{"compound": "Mo3PtS7Te", "space_group": "Pm", "method": "LDA", "density of states within about 0.4 eV of the Fermi level [states/eV per atom]": 0.150}
{"compound": "Sr2Ca2Si3GeN4", "space_group": "Pm", "method": "PBEsol", "density of states within about 0.4 eV of the Fermi level [states/eV per atom]": 0.195}